DFT results

r2SCAN+rVV10 gives Ag3NbS4 [P-43m] an enthalpy of formation of -0.51 eV atom⁻¹.
r²SCAN predicts that Mg3Al2N4 [C2/c] has an enthalpy of formation of -1.14 eV atom⁻¹.